{"formula": "SnCuLaSe2S", "sg": "Cmcm", "xc": "DFT (r2SCAN)", "La 5d PDOS per atom integrated over occupied states": 1.9, "La 4f PDOS per atom integrated over occupied states": 0.2, "VBM-referenced center of mass of the occupied La 4f partial DOS [eV]": -1.56, "Cu 3d PDOS per atom integrated over occupied states": 9.7, "VBM-referenced center of mass of the occupied Cu 3d partial DOS [eV]": -1.91, "Sn 5s PDOS per atom integrated over occupied states": 1.9}
{"formula": "Sn3MnBa4O12", "sg": "Im-3m", "xc": "r²SCAN+U", "Sn 5p PDOS per atom integrated over occupied states": 0.9, "VBM-referenced center of mass of the occupied Sn 5p partial DOS [eV]": -4.29, "O 2p PDOS per atom integrated over occupied states": 5.2, "VBM-referenced center of mass of the occupied O 2p partial DOS [eV]": -1.95}